Calculations on Se on As's site in zinc-blende AlAs (F-43m) (charge +1) with r2SCAN yield a Se-Al bond length (4 nearest Al atoms) of 2.55 Å and a longitudinal force constant ΦL(Se–Al) for the 4 Al atoms nearest to Se of 2.8 eV/Å². With ωB97M-V//r2SCAN+rVV10, we obtain for the reaction MoO2Cl2 → MoO2Cl* + Cl* on amorphous InGaZnO4 with 6.9 OH per nm² (1.16 nm² cell) (remark: not checked against measurements; one patch of a glass that a learned potential made; the slab has a lower form) a final-state energy with products adsorbed, relative to reactants at infinite separation of -2.27 eV. With rev-vdW-DF2, we obtain for H2 on Si-precovered Mo(321) (16.2 Si/nm²) (1.11 nm² cell) a net Bader charge of the adsorbate of -0.02 e, an adsorbate-induced work function change of 0.00 eV and a harmonic ν_max of the adsorbate of 4241 1/cm. With RPBE, we obtain for Al migration by the vacancy mechanism in Au (Fm-3m) (path: the lowest for long-range travel, on Au's site, paired with a vacancy of Au) (remark: a rival form or path lies close; the same calculation in PBEsol missed its lab check) a lowest principal value of the migration dipole tensor, P_saddle − ⟨P_ground⟩ with the ground state averaged over its orientations (positive when it dilates the lattice) of 0.9 eV, a middle eigenvalue of ΔP = P_saddle − ⟨P_ground state⟩, with ⟨ ⟩ the average over orientations (positive for lattice expansion) of 3.1 eV and a ΔP_max, largest principal elastic dipole of the transition state after subtracting the orientation-averaged ground-state dipole (positive for dilatation of the crystal) of 4.1 eV. With CCSD(T)//ωB97X-D3(BJ), we obtain for the gas-phase dissociative ionization e⁻ + InMe(SiMe3) → In(SiMe3) + CH3⁺ + 2 e⁻ (remark: not checked against measurements) a thermodynamic threshold energy at 0 K of 11.19 eV. With HISS + one-dimensional multiphonon theory with HSE06 coupling, we obtain for v_O in β-gallia (C2/m, no. 12) (on the O site with 3 Ga neighbours at a mean 1.91 Å, net spin 1 μB at charge +1 and 0 μB at charge 0, in a metastable form at charge 0) (remark: one charge is never the lowest (negative U); the host also self-traps holes; such values missed their lab check badly, and real capture can be far faster) a hole-capture cross section of the 0 charge state at 300 K, direct multiphonon process of 5.9e-23 cm². Calculations on aqueous Ge-Sn scission with F⁻ as the etching species (Ge(OH)3-SnH3 cluster for GeSn) (3 further explicit waters, etchant at 1 mol/L, associative path) with r2SCAN-D4/SMD//B3LYP-D4 (remark: this method missed its lab check) yield a relative free energy ΔG of the bond-cleaved intermediate Int3 bearing a new group on the centre at 25 °C (separated reactants taken as zero) of 67.1 kJ/mol, a G(TS4) − G(separated reactants) for H transfer at 25 °C of 86.2 kJ/mol and a relative Gibbs energy of the post-reaction complex (25 °C, separated reactants as zero) of 26.9 kJ/mol. With PBEsol + Boltzmann transport with a constant mean free path, we obtain for hexagonal MgRh6P4 (P-6m2, no. 187) (r2SCAN structure) (remark: the same calculation in r2SCAN missed its lab check; the mean Hall coefficient's sign depends on the scattering that is assumed) an ordinary Hall coefficient for B ∥ a and ωcτ ≪ 1 at 295 K (RH < 0 for electrons) of -3.72 ×10⁻¹⁰ m³/C, a low-field ordinary Hall coefficient RH at 295 K for B ∥ c of 7.97 ×10⁻¹⁰ m³/C and a directionally averaged low-field Hall coefficient R0 at T = 295 K of 0.175 ×10⁻¹⁰ m³/C. Calculations on O_i in GaN (gallium(III) nitride) (charge -1, spin 1/2, about Cs symmetry, nucleus: N with 4 Ga at 1.83 to 2.27 Å and 1 O at 2.10 Å, with the most spin) with r2SCAN on HSE06 geometries (remark: this charge is never the stable one; in a test radical the isotropic part was over 25% off the all-electron value) yield an isotropic part of the nitrogen-14 hyperfine tensor of 45.7 MHz and a ¹⁴N dipolar HFCC A_dip (A∥ = A_iso + 2A_dip) of 32.1 MHz. Calculations on the elementary step HCHO* + * → HCO* + H* on Ru(10-15) with harmonic transition-state theory on rev-vdW-DF2 (remark: this method missed its lab check on barriers) yield a log10 of the forward rate coefficient in s⁻¹ at 200 °C of 11.8, a log10 of the forward rate coefficient in s⁻¹ at 300 °C of 12.0, a log10 of the forward rate coefficient in s⁻¹ at 400 °C of 12.2, a 300 °C reverse rate constant per site at unit coverages, log10(k/s⁻¹) of 6.5 and a log10 of the reactive uptake coefficient per gas-surface collision at T = 300 °C of 0.0. With HSE06, we obtain for P_Al in AlN (aluminium nitride) (charge -1, spin 1/2, about Cs symmetry, nucleus: N with 3 Al at 1.82 to 1.83 Å, 2.52 Å from the atom with the most spin) (remark: this charge is never the stable one) an isotropic part of the nitrogen-14 hyperfine tensor of 50.2 MHz, a ¹⁴N dipolar HFCC A_dip (A∥ = A_iso + 2A_dip) of 7.89 MHz, a ¹⁴N quadrupole coupling constant e²qQ/h of 0.65 MHz, a ηQ of 0.36, a Voronoi spin population of the atom of 0.169 electrons and a Ns↑ − Ns↓ in the atom's PAW sphere of 0.018 electrons. Calculations on polar orthorhombic (Pca21) Hf0.5Zr0.5O2 with In on 3.12% of the cation sites and Ta on 3.12% of the cation sites (stress-free, one quasi-random Hf15Zr15InTaO64 cell) with PBEsol (remark: not checked against measurements) yield a lattice parameter a of 5.243 Å, a b-axis length of 5.032 Å and a c lattice parameter of 5.057 Å.